DFT results

Compound & Space group & Case & Theory & Result \\
\hline
Cs$_{2}$SnBr$_{2}$I$_{4}$ & #44 & uniaxial strain ε = -0.8% along [001] & PET-OMAD-S (machine-learned potential) & volume 40.5 Å³/atom \\
HfWCo & #69 & -1.5% isotropic strain within the (100) plane & DFT (PBE) & density of states within about 0.2 eV of the Fermi level 0.815 states/eV per atom \\
Cs2HgCl4 & P21 & +1.6% biaxial strain in the (010) plane & HSE06@PBE & theoretical band gap 4.28 eV \\
Rh$_{2}$ZnGe$_{3}$ & #42 & fixed Rh$_{2}$CdGe$_{3}$ cell & AM05 & density of states within about 0.2 eV of the Fermi level 0.449 states/eV per atom \\
SrSiSb & #146 & 1.5 GPa & PET-MAD-S 1.6 (machine-learned potential) & volume 29.0 Å³/atom \\
SrMn$_{2}$BiO$_{6}$ & #107 & uniaxial strain ε = -2.4% along [100] & DFT (r2SCAN) & lattice constant c 7.855 Å; density 7.277 g/cm³; mean distance to the nearest neighbour 2.023 Å; shortest distance from Sr to its first shell of neighbours 2.666 Å; longest distance from Sr to its first shell of neighbours 2.820 Å; mean transverse strain 0.638 % \\
Ca$_{2}$Sc$_{2}$CAs$_{2}$ & #187 & uniaxial strain ε = +3.6% along [0001] & DFT (r2SCAN) & lowest optical phonon at the zone centre (negative if imaginary) 73.67 cm⁻¹ \\
BaSrRu$_{2}$O$_{6}$ & #38 & uniaxial strain ε = +0.8% along [100] & DFT (PBEsol) & theoretical band gap 0.00 eV \\